columbite-type MgV2O6 [Pbcn], temperature: 300
functional: DFT-HSE06
lattice thermal conductivity along the c axis at 300 K (BTE, HSE06): 5.26 W m-1 K-1

triclinic Al4O3(AsO4)2 [No. 2], temperature: 300
functional: HSE06+D3
lattice thermal conductivity along the c axis at 300 K (BTE, HSE06): 2.48 W m-1 K-1

monoclinic KVTeO6 [No. 9], temperature: 300
functional: DFT-HSE06
lattice thermal conductivity along the c axis at 300 K (BTE, HSE06): 1.53 W m-1 K-1

Tl2Ag2HgZn3As4Se12 [C2], temperature: 300
functional: DFT-HSE06
lattice thermal conductivity along the c axis at 300 K (BTE, HSE06): 0.25 W m-1 K-1

hexagonal WO3 [No. 173], temperature: 300
functional: DFT-HSE06
lattice thermal conductivity along the c axis at 300 K (BTE, HSE06): 10.21 W m-1 K-1

cubic Li2CuSb [No. 216], temperature: 300
functional: DFT-HSE06
lattice thermal conductivity along the c axis at 300 K (BTE, HSE06): 3.52 W m-1 K-1

2H-LiNbSe2 [No. 194], temperature: 300
functional: DFT-HSE06
lattice thermal conductivity along the c axis at 300 K (BTE, HSE06): 2.51 W m-1 K-1

tetragonal Be2SiO4 [No. 122], temperature: 300
functional: DFT-HSE06
lattice thermal conductivity along the c axis at 300 K (BTE, HSE06): 83.23 W m-1 K-1